{"compound": "Zr8Rh9Sb9", "space_group": "I-4m2, #119", "method": "r2SCAN", "remark": "the magnetic order is undecided", "largest atomic moment [μB]": 0.20, "magnetisation [T]": 0.00, "size of the spin polarisation at Fermi level [%]": 0.0, "lead of parallel spins over the best other order [meV per magnetic atom]": -1}
{"compound": "Tl3BO3", "space_group": "P6_3/m, #176", "method": "G0W0@r2SCAN (with r2SCAN's spin-orbit coupling added)", "calculated least direct gap by G0W0 with spin-orbit coupling [eV]": 2.60, "calculated excess of the least direct gap over the band gap by G0W0 with spin-orbit coupling [eV]": 0.12}
{"compound": "Sc2AsCl2", "space_group": "P-3m1, #164", "method": "r2SCAN", "phonon-limited resistivity at 300 K [μΩ cm]": 32.3}
{"compound": "ZrGe3", "space_group": "Cmcm, #63", "method": "PBEsol", "logarithmic mean energy of the phonons that couple [meV]": 17.0, "London penetration depth without defects [nm]": 57, "coherence length without defects [nm]": 3556, "product of λ and the phonons' mean square energy [meV²]": 141}
{"compound": "LiCo2AlO4", "space_group": "Cmmm, #65", "system": "element: Li", "method": "harmonic phonons (r2SCAN+U, with PBEsol+U's Born charges)", "root-mean-square displacement of Li along one axis at 0 K by r2SCAN+U [Å]": 0.0985, "root-mean-square displacement of Li along one axis at 298 K by r2SCAN+U [Å]": 0.142}
{"compound": "TlGe3TeI5", "space_group": "Pm, #6", "method": "optB86b-vdW", "formation energy [eV per atom]": -0.29}
{"compound": "Li3NiIr3Si", "space_group": "R-3m, #166", "method": "r2SCAN", "formation energy [eV per atom]": -0.24}
{"compound": "SrCu2O2", "space_group": "I4_1/amd, #141", "method": "r2SCAN", "density-of-states mass of the electrons [mₑ]": 0.451, "electron mass in the lightest direction [mₑ]": 0.429, "electron mass in the heaviest direction [mₑ]": 0.546, "electrons' distance to the next band at their edge [eV]": 0.08, "density-of-states mass of the holes [mₑ]": 3.391, "hole mass in the lightest direction [mₑ]": 1.396}